Calculated properties

According to HSE06, a neutral Ni-on-Zn antisite in ZrNi2Zn3 in P6/mmm (36-atom cell, from the pure elements) (remark: doubtful: it includes the strain energy of another functional's geometry) has a ΔEf of 0.31 eV.
At the MACE-MPA-0 (machine-learned potential) level, a neutral C vacancy in LaScC in Pmmn (36-atom cell, from the pure elements) shows a ΔEf of 1.42 eV.
At the r2SCAN level, the neutral point defect Zr_i in tetragonal Y2ZrP3 in I4/mmm (30-atom cell, from the pure elements) shows a ΔEf of 3.56 eV.
At the r2SCAN level, the neutral point defect Pb_Se (next to 2 Cd, 1 Pb and 3 Sn) in triclinic PbCdSn2Se4 in P-1 (32-atom cell, from the pure elements) shows a ΔEf of 2.25 eV.
At the r2SCAN+D4 level, the neutral point defect V_Cd (site 3 of 5) in trigonal Cd5ZnSTe5 in P3m1 (36-atom cell, from the pure elements) (remark: doubtful: it includes the strain energy of another functional's geometry) shows a ΔEf of 3.01 eV.
According to TM, a neutral N vacancy in Zr6CN2 in P-31m (27-atom cell, from the pure elements) (remark: doubtful: it includes the strain energy of another functional's geometry) has a ΔEf of 4.24 eV.
According to HSE06, the neutral point defect V_Pd (6-fold site) in trigonal Pd2AgS3 in P-3m1 (36-atom cell, from the pure elements) (remark: doubtful: it includes the strain energy of another functional's geometry) has a ΔEf of 4.31 eV.
At the rVV10 level, the neutral point defect S_Mo (next to 1 S, 1 Se and 4 Te) in monoclinic ordered MoS0.5Se0.5Te in Pm (36-atom cell, from the pure elements) shows a ΔEf of 3.73 eV.